DFT results

Task: estimate the PET-MAD-S 1.6 (machine-learned potential) result for trigonal Pb₂NH [No. 164].
Answer: VRH shear modulus G 20.24 GPa, VRH-averaged elastic modulus E 53.22 GPa, C11 88.31 GPa, C12 53.97 GPa, C13 20.46 GPa and C33 75.30 GPa

Q: What does PET-MAD-S 1.6 (machine-learned potential) give for orthorhombic Al₇Ag [No. 65]?
A: The VRH shear modulus G is 41.34 GPa, the VRH-averaged elastic modulus E is 107.7 GPa, the Poisson's ratio νH in the Hill approximation is 0.302, the polycrystalline longitudinal sound velocity is 6.156 km s⁻¹, the aggregate shear-wave velocity VS is 3.275 km s⁻¹ and the Debye temperature from elastic constants is 432.5 K.

Task: estimate the PET-OMAD-S (machine-learned potential) result for W3Zn2CdIn6 [Fmmm].
Answer: VRH shear modulus G 75.24 GPa, VRH-averaged elastic modulus E 190.5 GPa, Poisson's ratio νH in the Hill approximation 0.266, polycrystalline longitudinal sound velocity 4.549 km s⁻¹, aggregate shear-wave velocity VS 2.570 km s⁻¹ and Debye temperature from elastic constants 324.6 K

Task: estimate the PET-OMat-S (machine-learned potential) result for hexagonal Hf₂N₂Se [No. 194].
Answer: VRH shear modulus G 75.63 GPa, VRH-averaged elastic modulus E 196.5 GPa, total energy with respect to the P3̄m1 structure -19.81 meV per atom, Poisson's ratio νH in the Hill approximation 0.299, polycrystalline longitudinal sound velocity 5.076 km s⁻¹ and aggregate shear-wave velocity VS 2.718 km s⁻¹

Q: What does GAM give for monoclinic Sr₄P₂ClBr [No. 10]?
A: The VRH shear modulus G is 18.13 GPa, the VRH-averaged elastic modulus E is 45.36 GPa, the Poisson's ratio νH in the Hill approximation is 0.251, the polycrystalline longitudinal sound velocity is 3.990 km s⁻¹ and the aggregate shear-wave velocity VS is 2.301 km s⁻¹.

Task: estimate the optB88-vdW result for orthorhombic Mg₄TeS₂Se [No. 25].
Answer: VRH shear modulus G 17.17 GPa, VRH-averaged elastic modulus E 46.00 GPa, maximum zone-centre phonon frequency ω_max of the modelled cell 336.3 cm^-1, Poisson's ratio νH in the Hill approximation 0.340, polycrystalline longitudinal sound velocity 4.980 km s⁻¹ and aggregate shear-wave velocity VS 2.452 km s⁻¹

Task: estimate the MACE-MPA-0 (machine-learned potential) result for Sc4PAsBi2 [P2/m].
Answer: VRH shear modulus G 37.74 GPa, VRH-averaged elastic modulus E 97.23 GPa, Poisson's ratio νH in the Hill approximation 0.288, polycrystalline longitudinal sound velocity 4.476 km s⁻¹, aggregate shear-wave velocity VS 2.442 km s⁻¹ and Debye temperature from elastic constants 284.8 K

Q: What does MACE-MPA-0 (machine-learned potential) give for tetragonal SnAuNi [No. 139]?
A: The VRH shear modulus G is 19.87 GPa, the VRH-averaged elastic modulus E is 55.61 GPa, the C11 is 122.8 GPa, the C12 is 61.88 GPa, the C13 is 80.47 GPa and the C33 is 151.9 GPa.

Q: What does PET-OMat-S (machine-learned potential) give for tetragonal RuIrW₂ [No. 123]?
A: The VRH shear modulus G is 153.5 GPa, the VRH-averaged elastic modulus E is 396.4 GPa, the C11 is 585.0 GPa, the C12 is 120.7 GPa, the C13 is 236.4 GPa and the C33 is 493.2 GPa.

Q: What does PET-OMat-S (machine-learned potential) give for FePbF6 [R-3]?
A: The VRH shear modulus G is 14.91 GPa, the VRH-averaged elastic modulus E is 31.69 GPa, the C11 is 32.82 GPa, the C12 is -13.44 GPa, the C13 is 12.84 GPa and the C33 is 43.28 GPa.

Q: What does PET-OMAD-S (machine-learned potential) give for trigonal CdAs₂O₆ [No. 162]?
A: The VRH shear modulus G is 60.92 GPa, the VRH-averaged elastic modulus E is 159.1 GPa, the C11 is 308.5 GPa, the C12 is 137.6 GPa, the C13 is 70.63 GPa and the C33 is 154.9 GPa.

Q: What does rigid-ion Morse (force field) give for tetragonal Sr₂SiO₄ [No. 139]?
A: The VRH shear modulus G is 54.20 GPa, the VRH-averaged elastic modulus E is 143.1 GPa, the C11 is 162.0 GPa, the C12 is 103.4 GPa, the C13 is 116.2 GPa and the C33 is 210.8 GPa.

Task: estimate the LDA result for rhombohedral SnCu₂Br₆ [No. 148].
Answer: VRH shear modulus G 10.15 GPa, VRH-averaged elastic modulus E 26.46 GPa, C11 52.70 GPa, C12 22.75 GPa and C13 9.53 GPa

Q: What does MACE-MPA-0 (machine-learned potential) give for trigonal DyCa₂O₃ [No. 164]?
A: The VRH shear modulus G is 69.58 GPa, the VRH-averaged elastic modulus E is 171.4 GPa, the C11 is 190.1 GPa, the C12 is 48.37 GPa, the C13 is 63.65 GPa and the C33 is 233.5 GPa.

Task: estimate the MACE-MPA-0 (machine-learned potential) result for cubic CoCrTa₂ [No. 225].
Answer: VRH shear modulus G 88.57 GPa, VRH-averaged elastic modulus E 237.6 GPa, C11 378.7 GPa, C12 184.1 GPa, C44 83.18 GPa and Poisson's ratio νH in the Hill approximation 0.341

Task: estimate the GGA-PBEsol result for tetragonal Cd₂Rb₂F₄BrCl [No. 107].
Answer: VRH shear modulus G 9.14 GPa, VRH-averaged elastic modulus E 24.99 GPa, maximum zone-centre phonon frequency ω_max of the modelled cell 412.6 cm^-1, RbCdF₂Cl–RbCdF₂Br mixing energy (P4mm endmembers as reference) 2.486 meV per atom, Poisson's ratio νH in the Hill approximation 0.367 and polycrystalline longitudinal sound velocity 3.230 km s⁻¹

Q: What does PET-MAD-S 1.6 (machine-learned potential) give for orthorhombic Cu₂Nb [No. 71] (remark: doubtful: it relaxed to a cell whose proportions differ from the given one's by over 8%)?
A: The VRH shear modulus G is 55.80 GPa, the VRH-averaged elastic modulus E is 149.1 GPa, the Poisson's ratio νH in the Hill approximation is 0.336, the polycrystalline longitudinal sound velocity is 5.046 km s⁻¹, the aggregate shear-wave velocity VS is 2.508 km s⁻¹ and the Debye temperature from elastic constants is 349.9 K.

Task: estimate the SevenNet-0 (machine-learned potential) result for cubic NiIrBa₂O₆ [No. 225].
Answer: VRH shear modulus G 44.12 GPa, VRH-averaged elastic modulus E 117.1 GPa, Poisson's ratio νH in the Hill approximation 0.327, polycrystalline longitudinal sound velocity 4.766 km s⁻¹, aggregate shear-wave velocity VS 2.418 km s⁻¹ and Debye temperature from elastic constants 337.4 K

Q: What does MACE-MPA-0 (machine-learned potential) give for Sc2PSe [P4/mmm]?
A: The VRH shear modulus G is 63.24 GPa, the VRH-averaged elastic modulus E is 154.1 GPa, the C11 is 170.7 GPa, the C12 is 78.88 GPa, the C13 is 23.91 GPa and the C33 is 226.0 GPa.

Task: estimate the GGA-PBEsol result for tetragonal Al₃CuTi [No. 107].
Answer: VRH shear modulus G 44.05 GPa, VRH-averaged elastic modulus E 117.0 GPa, C11 181.1 GPa, C12 58.35 GPa, C13 103.7 GPa and C33 125.8 GPa

Q: What does PET-MAD-S 1.6 (machine-learned potential) give for rhombohedral B₄N₂PAs [No. 160]?
A: The VRH shear modulus G is 128.3 GPa, the VRH-averaged elastic modulus E is 320.1 GPa, the C11 is 323.1 GPa, the C12 is 164.8 GPa, the C13 is 87.09 GPa and the C33 is 603.6 GPa.

Task: estimate the PET-OMat-S (machine-learned potential) result for cubic HfMg₄SiO₈ [No. 216].
Answer: VRH shear modulus G 65.86 GPa, VRH-averaged elastic modulus E 172.2 GPa, C11 216.2 GPa, C12 115.6 GPa, C44 78.89 GPa and Poisson's ratio νH in the Hill approximation 0.307

Q: What does PET-OMat-S (machine-learned potential) give for hexagonal AlZrHf [No. 194]?
A: The VRH shear modulus G is 61.69 GPa, the VRH-averaged elastic modulus E is 153.6 GPa, the C11 is 193.7 GPa, the C12 is 90.33 GPa, the C13 is 35.08 GPa and the C33 is 200.1 GPa.

Task: estimate the PET-OMAD-S+D3(BJ) (machine-learned potential) result for orthorhombic Ca₂MgSbBi [No. 36].
Answer: VRH shear modulus G 28.11 GPa, VRH-averaged elastic modulus E 68.06 GPa, Poisson's ratio νH in the Hill approximation 0.211, polycrystalline longitudinal sound velocity 3.827 km s⁻¹, aggregate shear-wave velocity VS 2.317 km s⁻¹ and Debye temperature from elastic constants 252.3 K

Q: What does HSE06 give for BaIn2 [P63/mmc]?
A: The VRH shear modulus G is 26.85 GPa, the VRH-averaged elastic modulus E is 63.25 GPa, the C11 is 72.01 GPa, the C12 is 26.06 GPa, the C13 is 16.26 GPa and the C33 is 44.59 GPa.

Q: What does PET-OMAD-S (machine-learned potential) give for Ti2SiGe [Amm2]?
A: The VRH shear modulus G is 78.10 GPa, the VRH-averaged elastic modulus E is 196.9 GPa, the Poisson's ratio νH in the Hill approximation is 0.260, the polycrystalline longitudinal sound velocity is 6.672 km s⁻¹, the aggregate shear-wave velocity VS is 3.798 km s⁻¹ and the Debye temperature from elastic constants is 508.9 K.

Q: What does GGA-PBEsol give for orthorhombic Zn₃BeSeTeS₂ [No. 25]?
A: The VRH shear modulus G is 33.60 GPa, the VRH-averaged elastic modulus E is 86.59 GPa, the maximum zone-centre phonon frequency ω_max of the modelled cell is 507.3 cm^-1, the BeZn₃SeTe₃–BeZn₃SeS₃ mixing energy (Pmm2 endmembers as reference) is 34.65 meV per atom, the Poisson's ratio νH in the Hill approximation is 0.288 and the polycrystalline longitudinal sound velocity is 4.842 km s⁻¹.

Q: What does MACE-MPA-0 (machine-learned potential) give for cubic AgMo₃ [No. 223]?
A: The VRH shear modulus G is 63.97 GPa, the VRH-averaged elastic modulus E is 177.9 GPa, the C11 is 412.8 GPa, the C12 is 199.0 GPa, the C44 is 44.78 GPa and the Poisson's ratio νH in the Hill approximation is 0.390.

Q: What does PET-MAD-S 1.6 (machine-learned potential) give for Sr2TlTaO6 [Fm-3m]?
A: The VRH shear modulus G is 36.15 GPa, the VRH-averaged elastic modulus E is 100.3 GPa, the C11 is 262.0 GPa, the C12 is 91.23 GPa, the C44 is 18.56 GPa and the Poisson's ratio νH in the Hill approximation is 0.387.

Q: What does GGA-PBEsol give for InGa2Al2N5 [Imm2]?
A: The VRH shear modulus G is 96.81 GPa, the VRH-averaged elastic modulus E is 246.4 GPa, the Poisson's ratio νH in the Hill approximation is 0.273, the empirically predicted hardness HV is 14.62 GPa, the polycrystalline longitudinal sound velocity is 7.596 km s⁻¹ and the aggregate shear-wave velocity VS is 4.247 km s⁻¹.

Q: What does PET-OMAD-S (machine-learned potential) give for rhombohedral Zr₃Se₂S [No. 155]?
A: The VRH shear modulus G is 82.86 GPa, the VRH-averaged elastic modulus E is 204.3 GPa, the maximum zone-centre phonon frequency ω_max of the modelled cell is 298.2 cm^-1, the ZrS–ZrSe mixing energy (P6̄m2 endmembers as reference) is 18.12 meV per atom, the Poisson's ratio νH in the Hill approximation is 0.233 and the polycrystalline longitudinal sound velocity is 5.890 km s⁻¹.

Q: What does HSE06 give for Mg2Cd2S3Te [Cmmm]?
A: The VRH shear modulus G is 36.95 GPa, the VRH-averaged elastic modulus E is 94.49 GPa, the Poisson's ratio νH in the Hill approximation is 0.279, the polycrystalline longitudinal sound velocity is 4.971 km s⁻¹, the aggregate shear-wave velocity VS is 2.753 km s⁻¹ and the Debye temperature from elastic constants is 330.1 K.